Computed values

With ωB97M-V/SMD//B3LYP-D4, we obtain for the first intermediate in the aqueous cleavage of the Ti-O bond of Ti(OH)3-OSi(OH)3 (a cluster model of a silicate of Ti) by H2O2 (keeping its O-O bond) (3 further explicit waters, etchant at 1 mol/L, a path on which the metal first binds the new group; at this point: with the bond whole and a new group other than water on the metal) a Ti–O(leaving group) Wiberg bond index of 0.94, an intrinsic atomic orbital (IAO) charge on the Ti center of 1.53 e and a leaving-oxygen IAO charge of -0.88 e.
With ωB97M-V/SMD//B3LYP-D4, we obtain for the third TS in the aqueous-phase cleavage of the Ti-O bond of Ti(OH)F$_2$-OTi(OH)$_3$ (a cluster model of TiO$_2$) by HF accompanied by H$_3$O⁺ (3 further explicit waters, etchant at 1 mol/L, its parts already together, a path on which the metal first binds the new group; at this point: Ti-O breaks) a Ti–O(leaving group) Wiberg bond index of 0.06, an intrinsic atomic orbital (IAO) charge on the Ti center of 1.65 e and a leaving-oxygen IAO charge of -0.74 e.